Calculated properties

Q: What does DD-PBE0 give for an O2 molecule at an interstitial site in amorphous InGaZnO with an In:Ga:Zn ratio of 4:2:3 (remark: a learned potential made the glass; not checked against measurements, and a related check on crystals missed)?
A: The standard deviation over sites beside voids of the effective correlation energy U is 0.19 eV.